DFT results

[LDA] Sr2AgAuO4 in C2/m: energy of mixing ΔE_mix (reference states: SrAuO2 and SrAgO2, both in space group C2/m) = 8.321 meV atom⁻¹